{"formula": "gas-phase reaction LaCp3(py) → LaCp3 + pyridine", "case": "py: pyridine", "xc": "PBE0-D3(BJ)", "d(La-N) to the leaving ligand in the reactant [angstrom]": 2.735, "total Wiberg-Mayer bond order to the leaving ligand": 0.31, "relaxed force constant of the cleaved bond, before cleavage [N/m]": 52, "total Bader charge of the departing ligand in the reactant complex [e]": 0.04, "electronic dissociation energy to unrelaxed fragments [kJ mol⁻¹]": 93}